Simulation summary

ZnLiB$_{2}$ (P$\bar{6}$m2) (at p = 4 GPa) was studied in SevenNet-l3i5 (machine-learned potential), where its mean atomic volume equals 9.8 Å³ per atom.
Within DFT (PBEsol), Cd$_{2}$BaP$_{2}$ (P$\bar{3}$m1) is found to have a mean atomic volume of 24.8 Å³ per atom.